Simulation summary

We ran RPBE on the Ti vacancy on the Si/Ti-terminated (101) surface of FeB-type TiSi (ideal cut, lowest-energy termination) (remark: the same calculation in r2SCAN missed its lab check on pure metals' adatoms; a lower path may exist) and found that its migration barrier parallel to [010] is 1.93 eV and its activation energy for diffusion along [010] (formation + migration), stoichiometric crystal at 300 °C is 2.80 eV. We ran GGA-PBEsol on V_Li at the Al/Li-terminated L1_2 Al3Li(110) surface (top atoms shifted to the lowest form found in the cut's own cell) (remark: the same calculation in r2SCAN missed its lab check on pure metals' adatoms; this form of the face wouldn't be stable in equilibrium) and found that its migration barrier parallel to [001] is 0.35 eV and its activation energy for diffusion along [001] (formation + migration), stoichiometric crystal at 300 °C is 0.93 eV.